First-principles data

We ran optB88-vdW//r²SCAN+rVV10 on the reaction MoF6 → MoF5* + F* at a full inhibitor layer of acetylacetone (enol) (bound by Hacac → C5H7O2* + ½ H2; 2.7 per nm²), less one molecule per cell, on clean W(110) (slab cell with a surface area of 1.48 nm²) (remark: not checked against measurements) and found that its reaction energy (from the separated reactants to the adsorbed products) is -4.19 eV. We ran transition-state theory on r²SCAN+rVV10 on trimethylaluminium adsorbed on a full inhibitor layer of butanethiol (bound by BuSH → C4H9S* + ½ H2; 5.7 per nm²), less one molecule per cell, on clean Ru(0001) (slab cell with a surface area of 1.57 nm²) (remark: not checked against measurements; with estimated vibrations) and found that its Arrhenius activation energy of molecular desorption (250 °C) is 0.31 eV, its log10 of the prefactor of molecular desorption in s⁻¹ (250 °C) is 15.9, its log10 of the rate constant of molecular desorption in s⁻¹ (150 °C) is 12.2 and its log10 of the rate constant of molecular desorption in s⁻¹ (250 °C) is 12.9. When a freestanding (101)-oriented Hf0.5Zr0.5O2 thin film 8 cation layers thick, cut from the ferroelectric orthorhombic Pca2_1 phase (c-axis polarization, alternating hafnium and zirconium planes, uptake of 2 H2O per face, negative face gaining 1 H⁺ from the positive face, both per 37 Å² cell) is calculated with r²SCAN+rVV10 (remark: not checked against measurements), the effective coordination number in cation layer 7 (counted from the polarization's positive face) is 6.9 and the effective coordination number in cation layer 8 (counted from the polarization's positive face) is 6.3. We ran HSE06 on r²SCAN geometries on a Ga atom (bonded to 5 O; 3.50 Å from the defect) at an O vacancy holding two H (charge +2; as one H on metal and a hydroxyl; the missing O was bonded to 3 Ga; nearest metals Ga at 1.8 Å, Ga at 1.9 Å, Ga at 2.2 Å, Ga at 2.8 Å and Ga at 2.9 Å) in Ga2O3 in the amorphous state (remark: such values missed their lab check; a learned potential made the glass) and found that its quadrupole coupling C_Q of ⁷¹Ga is 16.9 MHz. We ran RPBE on r²SCAN geometries on tungsten replacing copper at the intrinsic stacking fault on the (111) plane in Cu (Fm-3m) (remark: not checked against measurements) and found that its segregation energy (on the site nearest the fault plane, negative if bound) is 0.058 eV and its segregation energy (on the lowest site near the fault, negative if bound) is -0.011 eV. When interstitially incorporated Ru in amorphous TiO2 (defect charge +4, energetically preferred site of each cell, arithmetic mean over cells) is calculated with r²SCAN (remark: this method missed its lab check; a learned potential made the glass), the distance from Ru to its nearest atom is 1.90 Å. We ran r²SCAN+rVV10 on vacancy-compensated ZrO2:Al (space group P42/nmc, 6.25 at.% Al on a cation basis, 1.56% of O sites empty, dopants successively filling neighboring cation planes ⊥ b of the polar phase) (Zr30Al2O63 supercell, cell shape and volume relaxed to zero stress) and found that its mean Born effective charge of Al is 3.13 e, its mean Born effective charge of Zr is 5.40 e and its mean Born effective charge of O is -2.67 e. We ran rev-vdW-DF2 on an adsorbed layer of NH on Si-terminated TaSi2(10-12) (lateral cell area: 1.53 nm²) (remark: not checked against measurements; the surface itself rearranges) and found that its mean formation energy per adsorbate (2.0 per nm², against NH3(g) and H2(g)) is -1.03 eV, its mean formation energy per adsorbate (3.9 per nm², against NH3(g) and H2(g)) is -0.92 eV, its mean formation energy per adsorbate (5.9 per nm², against NH3(g) and H2(g)) is -0.81 eV, its mean formation energy per adsorbate (9.8 per nm², against NH3(g) and H2(g)) is -0.66 eV, its mean formation energy per adsorbate (11.8 per nm², against NH3(g) and H2(g)) is -0.63 eV and its mean formation energy per adsorbate (13.8 per nm², against NH3(g) and H2(g)) is -0.53 eV. We ran HSE06 on N on O's site in amorphous InGaZnO4 (cooled at 3 K/ps) (at an O site originally bonded to Ga at 1.85 Å, Zn at 1.97 Å, Zn at 2.14 Å, In at 2.21 Å) (remark: a learned potential made the glass; not checked against measurements, and a related check on crystals missed; a single hole may be bound too weakly; one site in one model; includes a lasting rearrangement of the glass) and found that its effective correlation energy U is 0.19 eV. When a free-standing (110) slab of tetragonal (P42/nmc) HfO2 with 6 cation layers (each surface loses 1 O per 26 Å² cell and gains 2 Cl per O lost, hkl referred to a 3.6 × 3.6 × 5.2 Å cell) is calculated with one-shot HSE06 on r²SCAN+rVV10 orbitals and geometries (remark: not checked against measurements; the film left that phase as it relaxed, and what it became depends on the search; the bare film was held to its symmetry), the energy change from the bare film (per O replaced by 2 Cl, taking up HCl and giving off H2O, negative if favorable) is -2.046 eV. When a surface Si atom (bonded to 3 O, and to Cl of the adsorbate; 1.5 Å below the adsorbate-free surface's top heavy atom) beside reacted Si2Cl6 (split into Cl5Si2 (on O) and Cl (on Si)) on surface of dried amorphous SiO2, with exposed Si atoms under strain and 1.4 free OH per square nanometre (surface coverage 0.69 nm⁻²) is calculated with HSE06 ΔSCF on r²SCAN+rVV10 geometries (remark: its lab check passed, but had no case like this; one small patch, and a learned potential made the glass; the surface is metastable, as it has a lower form; other products may be lower), the core-level Si 2p3/2 binding energy (from the vacuum level of the adsorbate-free surface, calibrated to one measured line) is 109.12 eV and the core-level Si 2p3/2 binding-energy shift (relative to the substrate's own line) is 0.27 eV. We ran HSE06 + Boltzmann transport with a constant mean free path on Nb7P4 (C2/m) (r²SCAN geometry, b < c < a setting) (remark: the same calculation in r2SCAN missed its lab check) and found that its apparent carrier density from the size of the mean Hall coefficient at 295 K is 2.13 ×10²² cm⁻³ and its Hall mobility at 295 K per nm of mean free path is 1.33 cm²/(V s). When the reaction CHCHCHCCH* → CHCCHCHC* + H* on Si-terminated NbSi2(10-12) is calculated with r²SCAN+rVV10//rev-vdW-DF2 (remark: not checked against measurements), the reaction energy (each species adsorbed separately) is -0.04 eV. We ran PBE0-D3(BJ)//ωB97X-D3(BJ) on dissociative electron attachment to gas-phase CF2I2 yielding CFI2⁻ + F (remark: not checked against measurements) and found that its thermochemical threshold energy at 0 K is 2.22 eV. When a free-standing (101) slab of tetragonal (P42/nmc) Hf0.5Zr0.5O2 with 6 cation layers (indexed on a 3.6 × 3.6 × 5.2 Å cell, Hf and Zr in alternate planes, bare, doped with 1 La for Hf and 1 interstitial H per 45 Å² cell, dopants in the outermost cation layer) is calculated with PBEsol on r²SCAN+rVV10 geometries (remark: not checked against measurements), the solution energy (taking up hexagonal La2O3 and H2O and giving off monoclinic HfO2) is -2.348 eV per La and the change on doping in the vacuum-level step (face near the dopants minus far face) is -1.20 eV. We ran r²SCAN+rVV10 on the antipolar Pbca polymorph of HfO2 co-substituted with lanthanum (6.25% of metal sites) and cerium (3.12% of metal sites) and compensated by oxygen vacancies (1.56% of oxygen sites) (stress-free, Hf29La2CeO63 SQS supercell, one configuration) (remark: not checked against measurements) and found that its shortest edge of the pseudocubic cell is 5.036 Å, its middle edge of the pseudocubic cell is 5.116 Å and its longest edge of the pseudocubic cell is 5.256 Å. When the dissociation of an isolated SiFClBr2 molecule into SiClBr2 and F⁻ upon capture of a free electron is calculated with ωB97M-V//ωB97X-D3(BJ) (remark: not checked against measurements), the thermochemical threshold energy at 0 K is 3.16 eV. We ran RPBE//r²SCAN+rVV10 on the reaction SnH4(g) → SnH3* + H* (dissociative adsorption) at the two atoms of one dimer (bare Ge and bare Ge) on Si(001)-(2×1) with all other surface sites capped by H (lateral cell area of 2.36 nm²) (remark: not checked against measurements) and found that its adsorption energy before reaction (negative if bound) is -0.04 eV and its reaction energy (from the separated reactants to the product) is -1.44 eV. We ran r²SCAN+rVV10 on monoclinic HfO2 (P21/c) alloyed with Y and Nb at 6.25% and 6.25% of the metal sites, respectively (on a (001) polar-phase template at -2% epitaxial strain, in its own energetically favored orientation, one Hf28Y2Nb2O64 quasirandom configuration) and found that its monoclinic angle is 98.0 degrees, its volume per cation site is 33.47 Å³ and its mean in-plane stress (positive if tensile) is -9.8 GPa. When a Co atom (bonded to 7 C, and to 4 Mo of the surface) of intact adsorbed CoCp2 on clean Mo(110) (surface coverage 0.89 nm⁻²) is calculated with r²SCAN ΔSCF on r²SCAN+rVV10 geometries (remark: not checked against measurements; partly dissociated, with a bond stretched by over 18%; less sure for a transition metal in a compound), the core-level Co 2p3/2 binding-energy shift (relative to Co bonded to 7 C in gaseous CoCp(CO)2, after adding the adsorbate-free surface's work function) is -3.35 eV, the initial-state part of the Co 2p3/2 shift (relative to Co bonded to 7 C in gaseous CoCp(CO)2, after adding the adsorbate-free surface's work function) is -0.05 eV and the final-state (screening) part of the Co 2p3/2 shift (relative to Co bonded to 7 C in gaseous CoCp(CO)2, after adding the adsorbate-free surface's work function) is -3.30 eV. We ran r²SCAN on Ag at an Ta site in a-Ta4N5 (sample mean, one value per site) (remark: not checked against measurements; a learned potential made the glass; some hops differ from the host atom's; sites were chosen for an easy hop of the host's atom) and found that its binding energy to a neighbouring Ta vacancy (positive if they attract) is -0.34 eV. We ran optB88-vdW//rev-vdW-DF2 on the dissociation of CH3CHC* into CH2CHC* and H* on the Si-terminated TiSi(210) surface (lattice parameters b < c < a) (remark: the same calculation in rev-vdW-DF2 missed its lab check) and found that its activation barrier from the adsorbed reactant is 0.53 eV. We ran harmonic transition-state theory on r²SCAN+rVV10//rev-vdW-DF2 on the reaction BN* → B* + N* on Rh(111) (remark: the same calculation in rev-vdW-DF2 missed its lab check on barriers; the slab's lower magnetic state isn't used) and found that its log10 of the forward rate constant in s⁻¹ (200 °C) is 0.6, its log10 of the forward rate constant in s⁻¹ (300 °C) is 2.7, its log10 of the forward rate constant in s⁻¹ (400 °C) is 4.2 and its log10 of the backward rate constant in s⁻¹ (300 °C, per site at unit coverages) is -0.1. We ran PBE0-D3(BJ) on r²SCAN+rVV10 geometries on the reaction Si-O + HF → Si-F + H-O of one molecule with one Si-O bond in amorphous carbon-doped silicon oxide (SiCOH) with a methyl/Si molar ratio of unity (represented by Si22C22O33H66) (attack at the Si of one SiO2C2 unit, 1.64 Å bond picked for low saddle-point energy, leaving O shared by 2 Si with a bridging angle of 137°) (remark: the glass is a bond-switching model; the highest of 2 saddles) and found that its calculated gap of the cell at Γ (at the transition state) is 7.56 eV.